Simulation summary

compound  symmetry  case  theory  remark  result
CH$_2$CH* → C$_2$H$_2$* + H* on Al/Ir-terminated IrAl(110)  -  -  harmonic transition-state theory on RPBE//rev-vdW-DF2  -  log10 k$_{fwd}$ (s⁻¹) at 200 °C 8.0; log10 k$_{fwd}$ (s⁻¹) at 300 °C 8.9; log10 k$_{fwd}$ (s⁻¹) at 400 °C 9.5; log10(k$_{rev}$/s⁻¹) at 300 °C, per site at unit coverages 3.5
rutile cell of 8 TiO$_2$ formula units in which hafnium replaces 1 of the titanium atoms  -  monoclinic Cm structure, (110) film constrained to the RuO$_2$ lattice, directions refer to the ideal rutile cell, taking a ≤ b  r2SCAN+rVV10  this method missed its lab check; functionals disagree on how polar it is; for one orientation of the dopants; the cell is polar, so this may be a frozen ferroelectric's response; its symmetry isn't settled; r2SCAN+rVV10 missed a lab check of how strain shifts anatase's soft mode; undoped rutile TiO2 comes out much too soft  a-axis soft-mode frequency 11 cm⁻¹; soft phonon frequency for polarization along b 11 cm⁻¹; soft-mode frequency along the c axis 102 cm⁻¹; soft-mode share of the a-axis lattice permittivity 0.74; proportion of the ionic dielectric response along b arising from the soft phonon 0.74; fraction of the c-axis ionic permittivity due to the soft mode 0.74
gas-phase reaction Ir(cod)Cp → IrCp + cod  -  cod: 1,5-cyclooctadiene  PBE0-D3(BJ)  not checked against measurements  reaction enthalpy at 298 K 501.3 kJ/mol; Δ$_r$S(298 K, 1 bar) 215 J/(mol K)
SiO$_2$/GaN (polar faces)  -  Si atom (bonded to 3 O at 1.60 to 1.66 Å and 1 Ga at 2.62 Å; 1.5 Å from the defect's centre; 1.8 Å into the amorphous SiO2 from the interface at the Ga face (0001) of GaN) at an O vacancy (charge 0; 1.2 Å into the amorphous SiO2 from the interface at the Ga face (0001) of GaN) in a stack  r2SCAN ΔSCF on HSE06 geometries  atoms' shifts narrowly missed their lab check; one small model of the interface; the frozen core made Si's shifts 12% too large in test molecules  Si 2p BE shift vs. the same atom without the defect -0.41 eV
sinoite (disilicon dinitride oxide)  -  W interstitial defect  r2SCAN with HSE06 band edges  a lower state may be missing; spin-orbit coupling matters here, and is left out; less sure for a partly filled d or f shell; a charge may not be stable; the host's gap may be too narrow  transition level ε(+/0) measured from the VBM 3.13 eV; donor ionization energy (+/0) 3.48 eV
α-aluminium oxide  -  complex formed by a H interstitial defect and a Ga atom occupying an Al lattice site, charge -1, C3 symmetry, local vibrational mode: the 2nd highest of 2, a bend or wag of H across its bonds to Ga and Al, 2-fold degenerate  r2SCAN  -  harmonic frequency shift on replacing the defect's hydrogen with deuterium -350.0 cm⁻¹; harmonic H/D frequency ratio with the defect's H replaced by D 1.362
single Sb atom on free-standing ML 1H-WS$_2$ with a pair of nearest-neighbour vacant S columns  -  -  rev-vdW-DF2 on r2SCAN+rVV10 geometries  the same calculation in r2SCAN+rVV10 missed its lab check  E$_{bind}$ at the most favourable binding site, free-atom reference, positive when bound 3.22 eV; saddle-point energy for passing through, measured from the free-atom limit 0.70 eV; lowest-energy-site energy with respect to an adatom on the pristine monolayer -2.93 eV; E$_{TS}$ for penetration vs. adatom on the pristine sheet 0.99 eV
4H-silicon carbide  P6$_3$mc, hexagonal  vanadium atom occupying a Si lattice site, 4H, Si(k) site, q = +1, defect concentration 1×10²⁰ cm⁻³, free-carrier scattering neglected  HSE06 (partly with r2SCAN force constants) + T-matrix and Boltzmann transport  the same calculation in r2SCAN missed its lab check on dopants that give free carriers; the defect's scattering is probably a little low; from a small supercell, whose images affect the defect strongly  average inverse relaxation time for phonon-defect scattering at 2 THz (force-constant change ΔK only) 0.13 ns⁻¹; average inverse relaxation time for phonon-defect scattering at 3 THz (force-constant change ΔK only) 0.63 ns⁻¹; average inverse relaxation time for phonon-defect scattering at 4 THz (force-constant change ΔK only) 1.9 ns⁻¹; average inverse relaxation time for phonon-defect scattering at 6 THz (force-constant change ΔK only) 9.3 ns⁻¹; average inverse relaxation time for phonon-defect scattering at 8 THz (force-constant change ΔK only) 43 ns⁻¹; average inverse relaxation time for phonon-defect scattering at 12 THz (force-constant change ΔK only) 31 ns⁻¹
SiHBr$_2$(ads) → SiBr$_2$(ads) + H(ads) on TiSi(210) (Si termination, b < c < a setting)  -  -  r2SCAN+rVV10//rev-vdW-DF2  the same calculation in rev-vdW-DF2 missed its lab check  activation barrier relative to the adsorbed reactant 0.54 eV
clean TiN (100) facet  -  reaction Ru(chd)(CO)3 → Ru(chd)(CO)2* + CO* (Ru(chd)(CO)3 = tricarbonyl(1,3-cyclohexadiene)ruthenium) at a full inhibitor layer of pyridine (bound by pyridine → C5H4N* + ½ H2; 4.5 per nm²), less one molecule per cell,, surface cell area 1.78 nm²  rev-vdW-DF2//r2SCAN+rVV10  not checked against measurements  transition-state energy referenced to the reactants at infinite separation 1.33 eV; activation barrier from the adsorbed state 1.67 eV; inhibitor-induced shift in transition-state energy (inhibited minus uninhibited surface, each at its best site) 1.80 eV; E(adsorbed products) − E(separated reactants) 0.34 eV
Si substituting for Ni at the coincidence interface of Si-terminated NiSi2(111) with Ti-terminated TiN(111)  -  substituting on the most open Ni site, one antisite atom per 0.88 nm², matched at 7:12 surface cells, rotated by 10.9°, TiN strained by -2.8% and -2.8%  r2SCAN  not checked against measurements; an idealized interface, with no sites tried inside the TiN  E$_{seg}$ relative to a substitutional site in bulk NiSi$_2$ (negative if bound) -0.94 eV
RuH2(PF3)3 adsorbed on Ru/Si-terminated CsCl-type RuSi(110)  -  -  rev-vdW-DF2  this method missed its lab check  reaction energy to form it from solid ruthenium and gaseous HF, PH$_3$ and H$_2$ -7.79 eV
HfAu$_3$  Pmmn, orthorhombic  DFT-r2SCAN optimised structure, a$_0$ < c$_0$ < b$_0$  HSE06  -  ρ₀λ product along a (constant mean free path approximation) 16.8 ×10⁻¹⁶ Ω m²; ρλ along the b axis at constant λ 9.70 ×10⁻¹⁶ Ω m²; product of bulk resistivity and electron mean free path for current along c, with constant mean free path 23.5 ×10⁻¹⁶ Ω m²; ratio λ/⟨σ⟩ of mean free path to direction-averaged conductivity (constant λ) 14.6 ×10⁻¹⁶ Ω m²
Mo(110)-(2×1) with 0.5 ML of O in threefold hollow sites  -  Si atom (bonded to 3 H and N; Si-N 1.73 Å; one of 2 alike) of intact adsorbed trisilylamine, coverage 0.89 × 10¹⁴ cm⁻²  RPBE ΔSCF on r2SCAN+rVV10 geometries  its lab check passed, but had no case like this; at best metastable, as a reacted form is lower  binding energy of the Si 2p3/2 photoemission line (zero at the Fermi level, calibrated using one measured line) 101.03 eV
gaseous [InCl3]2  -  name: indium trichloride dimer  ωB97M-V//ωB97X-D3(BJ)  -  chlorine 3p content of the orbital vacated by vertical electron removal 99 %; hole-orbital RMS radius (vertical ionisation) 2.0 Å
Σ33 (441)[1-10] symmetric tilt grain boundary in rock-salt MgO  -  -  r2SCAN  not checked against measurements  W$_{sep}$ (work of separation) 2.03 J/m2
C$_2$H$_3$O$_2$ monoanion in an aqueous medium  -  singlet; ligand, in any protonation state: acetate  ωB97M-V/SMD//B3LYP-D4 with no outer waters  -  highest occupied molecular orbital (HOMO) energy -9.431 eV; energy of the lowest unoccupied molecular orbital (which may be diffuse) 1.207 eV; continuum solvation energy -301.2 kJ/mol; μ about the COM 5.56 D
dissociation of adsorbed Mo(NH$_2$)Cl into adsorbed Mo(NH)Cl and H on Mo/N-terminated β-Mo$_2$N(001)  -  -  rev-vdW-DF2  this method puts whole depositions too far uphill; the program warned about an electronic state  ΔE of reaction with adsorbates at infinite separation -0.12 eV
pseudomorphic Ni/Ag(110)  -  -  RPBE  the same calculation in r2SCAN+rVV10 missed its lab check on wetting; two layers have merged into one denser, buckled layer  layer-resolved formation energy per atom, ML 2, relative to unstrained bulk metal 0.58 eV; layer-resolved formation energy per atom, ML 3, relative to unstrained bulk metal -0.07 eV
the reaction cyclo[CH(SiI3)CHCHCHCH]* → cyclo[CH(SiI2)CHCHCHCH]* + I* on Si-terminated C49-TiSi2(021) (axes a < c < b)  -  -  harmonic transition-state theory on optB88-vdW//rev-vdW-DF2  the same calculation in rev-vdW-DF2 missed its lab check on barriers  log10 k$_{fwd}$ (s⁻¹) at 200 °C 7.7; log10 k$_{fwd}$ (s⁻¹) at 300 °C 8.6; log10 k$_{fwd}$ (s⁻¹) at 400 °C 9.2; log10(k$_{rev}$/s⁻¹) at 300 °C, per site at unit coverages 1.3; log10 of the reactive sticking coefficient at 300 °C -0.1
Cu3Ti-type Cu$_3$Sn  -  axes labelled so that a is shorter than b  RPBE + Boltzmann transport  the same calculation in r2SCAN missed its lab check  phonon-limited electrical resistivity along a at 373 K 8.35 μΩ cm; phonon-limited electrical resistivity along b at 373 K 9.62 μΩ cm; ρ$_c$(373 K), phonon-limited 10.4 μΩ cm; orientationally averaged phonon-limited resistivity at 373 K 9.38 μΩ cm
HMe-amd adsorbed on Al-terminated RuAl(100)  -  HMe-amd: N,N'-dimethylacetamidine  optB88-vdW//rev-vdW-DF2  the same calculation in rev-vdW-DF2 missed its lab check on binding energies  adsorption Gibbs free energy ΔG$_{ads}$(T, p) at T = 200 °C and p = 10 Pa, harmonic approximation -0.54 eV; adsorption Gibbs free energy ΔG$_{ads}$(T, p) at T = 300 °C and p = 10 Pa, harmonic approximation -0.22 eV; adsorption Gibbs free energy ΔG$_{ads}$(T, p) at T = 400 °C and p = 10 Pa, harmonic approximation 0.10 eV
aqueous [Pd(NH3)(H2O)3]²⁺  -  square planar, singlet  ωB97M-V/SMD//B3LYP-D4 with 12 explicit outer waters  -  total IAO charge on the outer water molecules 0.56 e
low-density amorphous structure of InGaZnO$_4$ at 4.75 grams per cubic centimetre  -  O atom (neighbours Ga at 1.91 Å (which has 4 O), In at 2.14 Å (5 O), Zn at 2.20 Å (3 O), In at 2.21 Å (4 O); 2.54 Å from the defect) at an O vacancy holding one H (charge +1; as H on metal; the missing O was bonded to 1 In, 1 Ga and 2 Zn; nearest metals Zn at 1.7 Å, Zn at 1.9 Å, Ga at 2.2 Å, In at 2.5 Å and Zn at 3.1 Å)  r2SCAN  such values missed their lab check; a learned potential made the glass  nuclear quadrupole coupling constant C_Q of ¹⁷O 2.10 MHz; EFG tensor asymmetry 0.66
clean Ge(100)-p(2×2) surface with asymmetric dimers  -  Cl atom (bonded to Hf, and to Ge of the surface) of intact adsorbed HfCl4, coverage 0.78 × 10¹⁴ cm⁻²  r2SCAN on r2SCAN+rVV10 geometries  -  Q$_{Bader}$ of Cl (ground state) -0.61 e; Bader charge on Cl in the core-hole state, including the charge of the hole 0.02 e; adsorbate's uptake of Bader electrons in response to core ionisation (overstates the charge transfer) 0.33
surface-fluorinated wurtzite ZnO(10$\bar{1}$0), θ(F) = 11.9 nm⁻²  -  reaction Zn* + 2 F* + 2 PEt3(g) → Zn vacancy + ZnF2(PEt3)2(g) at a top Zn atom (originally bonded to 4 F and 1 O), 1.34 nm² supercell  HSE06-D3(BJ)//r2SCAN+rVV10  not checked against measurements; the surface is metastable, as it has a lower form  ΔE$_{rxn}$ per atom removed (overall reaction) 0.32 eV
gas-phase dissociation InMe2(tBu)⁺ → InMe2 + tBu⁺  -  -  ωB97M-V//ωB97X-D3(BJ)  not checked against measurements  energy change on dissociation at 0 K 1.79 eV
neutral B atom interacting with a neutral I atom in vacuum  -  lowest-energy electronic solution found, vs. two non-interacting atoms  scalar-relativistic r2SCAN  not checked against measurements  E$_{int}$ at R = 1.8 Å -2.588 eV; E$_{int}$ at R = 2 Å -3.628 eV
thermal ALD of RhAl on Al/Rh-terminated RhAl(110) from RhCp(CO)2, then Al(CH3)3, then H2  -  doses: 10 Pa for 2 s then 100 Pa for 10 s then 100 Pa for 10 s, with 5 s purges  a mean-field microkinetic model on RPBE//rev-vdW-DF2 (worse than guessing on published processes)  this model missed its lab check; the model has no sink for the precursor's carbon, so any that stays limits growth; self-limited growth, with solid C favoured  net growth per cycle (GPC) of Al at 400 °C 2.9 atoms/nm²; net growth per cycle (GPC) of Rh at 400 °C 2.9 atoms/nm²
an O vacancy near the interface of amorphous Al2O3 on amorphous InGa3Zn2O8  -  0.4 Å into the amorphous Al2O3 from interface 2, total charge +2, reaction: H in the O vacancy + H on a nearby anion → the vacancy + H2  r2SCAN  one path at one site in one model; the H2 is bound to the site; an end point may not be fully relaxed; the path dips below its start; the reactants have a lower arrangement; not checked against measurements  reaction energy (negative = exothermic) 0.53 eV
aqueous-phase Si–N bond cleavage by H2O, aided by F⁻, in the SiN_x model cluster Si(NHSiH$_3$)$_2$(OH)-NHSiH$_3$  -  3 additional explicit water molecules, 1 M etchant, associative mechanism  LC-ωPBE-D3(BJ)/SMD//B3LYP-D4  this method missed its lab check  G(product complex) − G(separated reactants) at 25 °C -10.2 kJ/mol
Al(CH3CH(CH3)O) adsorbed on Al-terminated Al3Ti(110)  -  -  optB88-vdW//rev-vdW-DF2  the same calculation in rev-vdW-DF2 missed its lab check  reaction energy to form it from solid aluminum and gaseous CH$_4$, H$_2$O and H$_2$ 0.52 eV